First-principles data

LAK on r2SCAN geometries predicts that an O atom (bonded to 1 Ga and 2 Zn; 3.26 Å from the defect) at interstitial H (charge -1; as H on metal; nearest metals Zn at 1.7 Å, Zn at 1.7 Å, Zn at 1.8 Å, In at 2.9 Å and Zn at 3.3 Å) in amorphous 5:1:6 indium-gallium-zinc oxide (remark: such values missed their lab check; a learned potential made the glass; usually not the lowest form at this charge; includes a lasting rearrangement of the glass; the sign means little, as η is near 1) has a quadrupole coupling C_Q of ¹⁷O of -2.63 MHz. PBE0-D3(BJ)//ωB97X-D3(BJ) gives the gas-phase ion-pair formation e⁻ + NbOCl3 → NbCl3⁺ + O⁻ + e⁻ (remark: not checked against measurements) a thermochemical threshold energy at 0 K of 13.93 eV. DD-RSH-CAM gives Sr_Ga in cubic GaAs (remark: a lower state may be missing; this method missed its lab check on levels) an emission width at 300 K (electron capture at charge 0) of 0.35 eV. optB88-vdW//rev-vdW-DF2 predicts that CCHCHC(ads) on Ru(10-11) (remark: the same calculation in rev-vdW-DF2 missed its lab check) has a formation energy (against CH4(g) and H2(g)) of 3.04 eV. rev-vdW-DF2 predicts that the dissociation of SiClOC(CH3)(CHC(CH3)(O))* into SiOC(CH3)(CHC(CH3)(O))* and Cl* on Ru/Si-terminated RuSi(110) (CsCl structure) (remark: not checked against measurements) has a reaction energy (each species adsorbed separately) of 0.87 eV. r2SCAN predicts that the 30° Shockley partial dislocation in SiC [F-43m] (Burgers vector 1/6⟨112⟩, line along ⟨110⟩, glide plane (111), core structure: glide set, with its core atoms paired along the line, dipole array with cores 15 Å apart) (remark: not checked against measurements) has a smallest bond angle (at the C core) of 89 degrees, a largest bond angle (at the C core) of 128 degrees, a lowest change in an atom's Voronoi volume from the bulk (at the C core) of -6.5 % and a highest change in an atom's Voronoi volume from the bulk (at the C core) of 10.7 %. HSE06 (relaxed in HSE06) + transition-state theory with r2SCAN prefactors predicts that interstitial H in loosely packed, low-density amorphous InGaZnO4 (5.53 g/cm³) (average over sites) (remark: a learned potential made the glass; not checked against measurements) has a log10 of the lowest-barrier hop's rate per second (charge +1, the proton moves to another O, at 100 °C) of 5.0, a log10 of the lowest-barrier hop's rate per second (charge +1, the proton moves to another O, at 250 °C) of 7.2 and a log10 of the lowest-barrier hop's rate per second (charge +1, the proton moves to another O, at 400 °C) of 8.4. PBEsol gives monolayer WS2 with an adsorbed Sb_2 cluster (adsorbed without reacting with the surface) (remark: the same calculation in r2SCAN+rVV10 missed its lab check) an energy of the heaped or upright form less the flat-lying form of 0.02 eV. r2SCAN predicts that interstitial oxygen in amorphous indium gallium zinc oxide (In:Ga:Zn = 3:1:1) (charge 0, as a peroxide ion, with O bonded to In at 2.26 Å, In at 2.29 Å, In at 2.31 Å, and O bonded to In at 2.27 Å, In at 2.28 Å) (remark: a learned potential made the glass) has a O-O bond length of 1.490 Å, a highest harmonic wavenumber of the defect's atoms, with the host held of 835 cm-1 and a mean Bader charge of that O of -0.71 e. r2SCAN on r2SCAN+rVV10 geometries predicts that the 180° domain wall on (10-10) in wurtzite Al0.954La0.046N (the zigzag inversion boundary IDB*, one random arrangement of 216 sites) (remark: not checked against measurements) has a wall energy of 213 mJ/m² and a mean barrier for the wall to move one step, held flat of 521 mJ/m². r2SCAN+rVV10 gives monoclinic (P21/c) HfO2 with Y on 6.25% of the cation sites and F on 3.12% of the anion sites (stress-free, one quasi-random Hf30Y2O62F2 cell) a mean Born effective charge of Y of 3.92 e, a mean Born effective charge of Hf of 5.11 e, a mean Born effective charge of O of -2.55 e and a mean Born effective charge of F of -1.52 e. HSE06 gives near-interface oxygen vacancy in a-SiO2/a-InGaZnO4, structural model 2 (a-InGaZnO4 side, 5.2 Å from interface 1, local coordination 1 Ga + 1 In + 2 Zn, Fermi level at the valence band maximum of a-InGaZnO4, O2 molecule reference) (remark: one site in one model; not converged with the cell's size; not checked against measurements) a formation energy (charge +1) of 1.54 eV. r2SCAN+rVV10 gives a free-standing Hf0.5Zr0.5O2 slab (parent phase: tetragonal P42/nmc, orientation: (112), cation layers: 8) (alternating Hf/Zr planes, NH replacing O at a coverage of 1 per 37 Å² per side, indexed to a 3.6 × 3.6 × 5.2 Å cell) (remark: not checked against measurements; it may have no barrier to the lower form; sensitive to the arrangement of H; only metastable) a mean cation Bader charge in cation layer 1 (counted from the face with the higher vacuum level) of 2.58 e, a mean cation Bader charge in cation layer 2 (counted from the face with the higher vacuum level) of 2.65 e, a mean cation Bader charge in cation layer 3 (counted from the face with the higher vacuum level) of 2.69 e, a mean cation Bader charge in cation layer 4 (counted from the face with the higher vacuum level) of 2.67 e, a mean cation Bader charge in cation layer 5 (counted from the face with the higher vacuum level) of 2.68 e and a mean cation Bader charge in cation layer 6 (counted from the face with the higher vacuum level) of 2.66 e. scalar-relativistic r2SCAN gives an isolated pair of neutral K and Y atoms (lowest electronic state found) a highest occupied orbital energy (0.25 Å apart) of -4.22 eV, a highest occupied orbital energy (0.3 Å apart) of -3.89 eV, a highest occupied orbital energy (0.35 Å apart) of -3.85 eV, a highest occupied orbital energy (0.4 Å apart) of -3.54 eV, a highest occupied orbital energy (0.45 Å apart) of -3.43 eV and a highest occupied orbital energy (0.5 Å apart) of -3.44 eV. optB88-vdW//rev-vdW-DF2 gives the reaction HCOOH* → HCOO* + H* on Co(0001) (remark: the same calculation in rev-vdW-DF2 missed its lab check) an activation barrier from the adsorbed reactant of 0.37 eV and an energy of the transition state relative to the gas-phase reactant of -0.32 eV. HSE06 (partly with r2SCAN force constants) + T-matrix and Boltzmann transport gives the Zr vacancy in monoclinic ZrO2 [P2_1/c] (charge state -4, free-carrier scattering neglected, defect concentration 1 × 10²⁰ cm⁻³) (remark: the same calculation in r2SCAN missed its lab check on dopants that give free carriers; the defect's scattering is probably a little low; the change in the bonds probably reaches beyond the atoms calculated; the host's anharmonic force constants fit less well than usual; a lower structure may have been missed; this charge state may not be the stable one) a mean phonon-defect scattering rate (1.5 THz) of 34 ns⁻¹, a mean phonon-defect scattering rate (2 THz) of 160 ns⁻¹, a mean phonon-defect scattering rate (3 THz) of 240 ns⁻¹, a mean phonon-defect scattering rate (4 THz) of 220 ns⁻¹, a mean phonon-defect scattering rate (6 THz) of 220 ns⁻¹ and a mean phonon-defect scattering rate (8 THz) of 220 ns⁻¹. rev-vdW-DF2 predicts that SiCl2I2 on Si-terminated NbSi2(10-12) has a shortest bond from adsorbate I to surface Nb of 3.04 Å, a Cl-Si bond length within the adsorbate of 2.05 Å and a longest Si-I bond length within the adsorbate of 2.52 Å. rev-vdW-DF2 predicts that an adlayer of CH3CH(CH2)CH3 on Al-terminated γ-TiAl(110) (1.37 nm² cell) (remark: the surface itself rearranges) has a work function (3.7 per nm²) of 4.20 eV, a mean Bader charge per adsorbate (3.7 per nm²) of -0.77 e, a work function (4.4 per nm²) of 3.84 eV, a mean Bader charge per adsorbate (4.4 per nm²) of -0.80 e, a work function (5.1 per nm²) of 3.88 eV and a mean Bader charge per adsorbate (5.1 per nm²) of -0.79 e. r2SCAN with semicore states gives an O atom (bonded to 1 Ga and 2 Zn at 1.83 to 1.93 Å) in amorphous 1:1:2 indium-gallium-zinc oxide (defect-free, melt-quenched sample 4) (remark: such values missed their lab check; a learned potential made the glass) a quadrupole coupling C_Q of ¹⁷O of 5.25 MHz. r2SCAN+rVV10 gives antipolar orthorhombic (Pbca) ZrO2 with Sn on 25% of the cation sites (stress-free, one quasi-random Zr24Sn8O64 cell) (remark: not checked against measurements) a shortest edge of the pseudocubic cell of 5.023 Å, a middle edge of the pseudocubic cell of 5.077 Å and a longest edge of the pseudocubic cell of 5.239 Å. optB88-vdW//rev-vdW-DF2 predicts that the reaction Ni(iPr-amd)2* → Ni(CH3CH(CH3)NC(CH2)NCH(CH3)CH3)(iPr-amd)* + H* on Ni/Si-terminated NiSi(111) precovered with 2.6 Si per nm² (1.54 nm² cell, iPr-amd: N,N'-diisopropylacetamidinate) (remark: the same calculation in rev-vdW-DF2 missed its lab check on clean surfaces' barriers) has an energy of the transition state relative to the gas-phase reactant of -1.12 eV. HSE06 predicts that an O vacancy with added 2 F near the interface of amorphous Al2O3 on amorphous InGaZn4O7 (0.2 Å into the amorphous Al2O3 from interface 1) (remark: one site in one model; a metastable level; the glass itself may hold the carrier; this method missed its lab check) has a transition level above valence band of amorphous InGaZn4O7 (+2/+1) of 0.70 eV and a transition level above valence band of amorphous InGaZn4O7 (+1/0) of 0.65 eV. CCSD(T)//ωB97X-D3(BJ) gives SiH2(OH2) → SiH2 + H2O (gas phase) (remark: not checked against measurements) a bond dissociation energy at 0 K of 0.53 eV. ωB97M-V/SMD//B3LYP-D4 predicts that the first transition state in the aqueous cleavage of the Si-O bond of SiH(OSiH3)2-OSiH3 (a cluster model of hydrogen silsesquioxane) by HF (3 further explicit waters, etchant at 1 mol/L, associative path; at this point: Si-F forms and H transfer) has a Si-O Wiberg bond order (bond to the leaving group) of 0.67, an intrinsic atomic orbital charge on the central Si of 1.64 e, an intrinsic atomic orbital charge on the leaving O of -1.00 e and a Si-F Wiberg bond order (forming bond) of 0.25. r2SCAN with HSE06 band edges gives As on O's site in α-quartz SiO2 [P3221] (remark: the carriers may be the host's own; a charge may not be stable; this method missed its lab check) a highest stable charge of 4 e. r2SCAN+rVV10 gives wurtzite-type Al0.67Sc0.33N with boron substituted on 8.33% of the cation sites ((0001) film, equibiaxial strain -3%, one SQS realization, cell contents Al28Sc16B4N48) a mean Bader charge of Al of 2.50 e, a mean Bader charge of Sc of 1.88 e, a mean Bader charge of B of 2.25 e and a mean Bader charge of N of -2.27 e. ωB97X-D3(BJ) gives gaseous Mn(CO)⁺ (septet, cation of: carbonylmanganese) a Mn-C distance of 2.540 Å. r2SCAN+rVV10 gives one Ar atom on free-standing graphene with a six-atom hole (one ring) (at the transition state for permeation) a deformation energy of the sheet of 0.02 eV, a net spin moment of 0.00 μB, a size of the largest atomic moment that opposes the main one (in its PAW sphere) of 0.60 μB and a size of the largest atomic moment (in its PAW sphere) of 0.60 μB. scalar-relativistic r2SCAN gives the Cd–I pair (neutral atoms, isolated) (lowest electronic state found, interaction energy divided by the bare nuclear Coulomb repulsion) (remark: not checked against measurements) a screening function (1.4 Å apart) of 0.00196, a screening function (1.5 Å apart) of 0.00139, a screening function (1.6 Å apart) of 0.000976, a screening function (1.8 Å apart) of 0.000449, a screening function (2 Å apart) of 0.000161 and a screening function (2.2 Å apart) of 6.91e-06. LC-ωPBE-D3(BJ)/SMD//B3LYP-D4 gives the aqueous cleavage of the Ge-Si bond of Ge(SiH3)2(OH)-SiH3 (a cluster model of SiGe) by OH⁻ (3 further explicit waters, etchant at 1 mol/L, direct path with no adduct) (remark: this method missed its lab check) a Gibbs energy of the reactant complex relative to the separated reactants (25 °C) of 10.3 kJ/mol, a Gibbs energy of the intermediate relative to the separated reactants (with the bond broken and a new group on the center, 25 °C) of 94.9 kJ/mol, a Gibbs energy of the second transition state relative to the separated reactants (H transfer, 25 °C) of 98.7 kJ/mol and a Gibbs energy of the product complex relative to the separated reactants (25 °C) of 14.3 kJ/mol. ωB97M-V//ωB97X-D3(BJ) gives the gas-phase proton-transfer reaction Co(CH2CHCH2)(CO)3 + CH3OH → Co(CH3O)(CO)3 + CH3CHCH2 a Eckart tunneling factor at the highest transition state (100 °C, triplet path) of 2, a Eckart tunneling factor at the highest transition state (200 °C, triplet path) of 1.5, a Eckart tunneling factor at the highest transition state (300 °C, triplet path) of 1.3 and a Eckart tunneling factor at the highest transition state (400 °C, triplet path) of 1.2. transition-state theory on HSE06-D3(BJ)//r2SCAN+rVV10 predicts that the reaction [C2H5S]* + HfCl4 → Cl* + [C2H5S]HfCl3 at a full inhibitor layer of ethanethiol (bound by EtSH + OH* → C2H5S* + H2O; 3.3 per nm²), less one molecule per cell, on amorphous HfO2 with 6.7 OH/nm² (lateral cell area 1.19 nm², under 10 Pa of gas) (remark: not checked against measurements; in the adsorbed product the ligand only bridges to the surface; one patch of a glass that a learned potential made; with estimated vibrations) has a Arrhenius activation energy of desorption of the gaseous product (250 °C) of 1.85 eV and a log10 of the rate constant of desorption of the gaseous product in s⁻¹ (250 °C) of 2.2.